Computed values

Calculations on Tl2MgSiSe4 (Cm) with the Wannier-Mott model (on r2SCAN's masses and permittivity) (remark: by the Wannier-Mott model) yield a theoretical electron–hole binding energy counted in the optical gap E_opt of 0.11 eV. With the Wannier-Mott model (on r2SCAN's masses and permittivity), we obtain for GaSi₂P (R3m) (remark: by the Wannier-Mott model) a theoretical electron–hole binding energy counted in the optical gap E_opt of 0.01 eV.